Simulation summary

| compound | symmetry | measured | functional | formation energy [eV per atom] |
|---|---|---|---|---|
| monoclinic CdAl₂GeN₄ | #7 | - | r²SCAN | -0.8 |
| cubic Sc₂NiAs | #225 | - | r²SCAN | -0.7 |
| B20 CoGe | P213 | - | r²SCAN | 0.0 |
| MnO(OH) | Pnma | MnO(OH) (monoclinic, P21/c): formation enthalpy = -577 kJ/mol (298 K) | r2SCAN+rVV10 | -1.7 |
| Li2Sb | P-62m | - | GGA-PBE | -0.6 |
| hexagonal La₅TiBi₃ | #193 | - | r2SCAN+rVV10 | -0.7 |
| monoclinic TiCl₃ | #12 | TiCl3 (phase not stated): formation enthalpy = -172.3 kcal/mol (298 K, reduction equilibria) | r2SCAN+rVV10 | -2.0 |
| ThIr2P2 | P4/nmm | - | GGA-PBEsol | -1.1 |